PBEsol predicts that CdGa5Al5O16 (Cm) has a formation energy of -2.4 eV per atom.
optB88-vdW gives an Au atom occupying a Zn lattice site (site 2 of 3) in BaZn5 (Cmcm) (1 out of 20) an average DOS within approximately ±0.4 eV of the Fermi level of 0.418 states/eV per atom.
r2SCAN gives a Co atom occupying a Mn lattice site in GaGeMn (P4/nmm) (1 out of 8) a substitution energy of 0.3 eV.
HSE06 gives a Ti atom occupying an Y lattice site in delafossite CuO2Y (R-3m) (1 out of 7) (remark: doubtful: it includes the strain energy of another functional's geometry) a substitution energy of 2.0 eV.
PBEsol gives O substituting for N (site 2 of 3) in Hf5TiC3N3 (P3m1) (1 in 9) a substitution energy of -1.3 eV.
LDA gives an I atom occupying a Po lattice site in Ba2CdO6Po (Fm-3m) (1 out of 4) (remark: doubtful: it includes the strain energy of another functional's geometry) a substitution energy of -0.3 eV.
PBEsol predicts that P2PdRhSr (I-4m2) has an elastic stiffness constant C33 of 215.6 GPa, an elastic stiffness constant C44 of 74.07 GPa, a Poisson's ratio νH in the Hill approximation of 0.381, a speed of sound (longitudinal, polycrystalline) of 4.803 km/s, a S-wave velocity of the polycrystalline material of 2.104 km/s and a Debye temperature ΘD from the average sound velocity of 277.3 K.
HSE06+D3(BJ) gives SSbSiTe2 (P1) a strong optical absorption onset E_onset at 10 μm⁻¹ of 1.812 eV, an optical reflectivity at a wavelength of 589 nm of 44.71 %, a n(589 nm) of 4.724, a 589 nm extinction coefficient of 1.188, a n(193 nm) of 1.635 and a 193 nm extinction coefficient of 1.916.
HSE06 predicts that the neutral Ca vacancy (14-fold site) in Ca3Ga3Ni2 (P-1) (32-atom host supercell) has an average DOS within approximately ±0.4 eV of the Fermi level of 0.441 states/eV per atom.
r2SCAN gives Al substituting for Cd (site 1 of 4) in Cd4HgS4Se (P1) (1 in 12) a cell parameter a of 4.192 angstrom, a lattice parameter b of 5.910 angstrom, a lattice parameter c of 11.11 angstrom, a mean distance between the dopant and its 4 nearest neighbours of 2.326 angstrom and a volume change per atom of -0.499 %.
HSE06+D3(BJ) predicts that Ta substituting for Ge in GeS2 (P42/nmc) (1 in 8) (remark: doubtful) has a calculated width of the largest electronic gap close to EF of 0.628 eV, a M_tot per cell of 0.500 Bohr magnetons and a maximum atom-resolved spin moment of 0.260 Bohr magnetons. As measured, undoped GeS2 (phase not stated) has a band gap of 3.4 eV.
HSE06 predicts that the neutral vanadium vacancy in Ca2O3V (Immm) (36-atom supercell, elemental reference states) (remark: doubtful: it includes the strain energy of another functional's geometry) has a defect formation energy of 2.2 eV.
PET-MAD-S 1.6 (machine-learned potential) predicts that a vanadium atom occupying a Hf lattice site (site 1 of 3) in C6Hf5Sc (C2/m) (1 out of 20) has a substitution energy of 1.4 eV.
r2SCAN gives a Sb atom occupying a P lattice site (site 3 of 3) in AlAs3In5P3 (P1) (1 out of 6) a substitution energy of 0.8 eV.
HSEsol predicts that a (0 1 0)-oriented surface of Hf2N6Sc3Zr (C2/m) (d_slab = 9.5 Å) has an average DOS within approximately ±0.2 eV of the Fermi level of 0.369 states/eV per atom.
PET-OMAD-S (machine-learned potential) gives BaGaMgSn2 (I-4m2) a lowest zone-center optical phonon frequency (negative if imaginary) of 28.87 1/cm.
SOGGA11 predicts that Au4Si3Sr2Zn (C222) has an average DOS within approximately ±0.4 eV of the Fermi level of 0.391 states/eV per atom.
LDA gives a two-dimensional (2D) nanosheet of orthorhombic S3Sb2 (1L) an EA of 4.5 eV.
HSE06 predicts that the (010) surface of WCrO4 (Cmmm) (13.4 Å film) (remark: not the ground state) has a work function φ of 4.7 eV.
r2SCAN+rVV10 gives the neutral P vacancy in AsP3 (R3) (36-atom supercell, As-rich conditions) a defect formation energy of 2.0 eV.
r2SCAN gives the neutral C vacancy in C2HfTa3 (P6_3/mmc) (48-atom host supercell) an average DOS within approximately ±0.4 eV of the Fermi level of 0.577 states/eV per atom.
r2SCAN predicts that an In atom occupying a Pb lattice site in GaLiO6Pb2 (P-31m) (1 out of 6) (remark: doubtful: it includes the strain energy of another functional's geometry) has a substitution energy of -0.2 eV.
r2SCAN+D3(BJ) predicts that a (1 1 0)-oriented surface of AgAlAu2 (P4/mmm) (d_slab = 8.7 Å) has a surface formation energy of 1.3 J m-2.
MEAM (force field) predicts that CoMn3 (P4/mmm) (remark: without LO-TO splitting) has a maximum zone-center phonon frequency (no LO-TO splitting) of 212 1/cm.
r2SCAN predicts that an I atom occupying a Se lattice site (site 3 of 4) in NbS2Se2W (P3m1) (1 out of 16) (remark: doubtful: it includes the strain energy of another functional's geometry) has a substitution energy of 0.2 eV.
rVV10 predicts that Ga5U3 (Cmmm) has an average DOS within approximately ±0.4 eV of the Fermi level of 1.851 states/eV per atom, a GH of 41.54 GPa, a VRH-averaged elastic modulus E of 108.9 GPa and a Poisson's ratio νH in the Hill approximation of 0.311.
PBEsol gives La3PtTe2 (I4/mmm) a lowest zone-center optical phonon frequency (negative if imaginary) of 41.10 1/cm.
HSEsol predicts that a (0 1 0)-oriented surface of HfMn2O8W (Cmmm) (d_slab = 3.5 Å) (remark: not the ground state) has a calculated band gap of 2.7 eV.
r2SCAN predicts that a Ni atom occupying a Ge lattice site in Ge3Ti5 (P6_3/mcm) (1 out of 12) has a substitution energy of 1.6 eV.
r2SCAN predicts that a thin (001)-oriented layer of Ag4Zr (around 14 Å thick, {110} surface in the parent cubic setting, substitutional Cd on the outermost Ag sites) has an average DOS within approximately ±0.2 eV of the Fermi level of 0.600 states/eV per atom.
PBEsol predicts that a (1 0 0)-oriented surface of Al2Ga2Mn3 (C2/m) (d_slab = 8.1 Å) has a calculated band gap of 0.0 eV.
PET-MAD-S 1.6 (machine-learned potential) predicts that a neutral Ru-on-W antisite in ordered Ta1.5Nb0.5WRu (Pmm2) (32-atom supercell, elemental reference states) has a defect formation energy of -0.5 eV.